DFT results

## Si0.5Ge0.5(100)-(2×1) with Cl-capped dimers (one Cl per dimer atom) and adsorbed WCl5, intact molecule, surface coverage 0.82 nm^-2
r2SCAN+rVV10 results
remark: one random arrangement of the alloy
shortest nonbonded distance from adsorbate W to surface Cl: 4.00 Å
largest change in W-Cl bond length on adsorption: -0.009 Å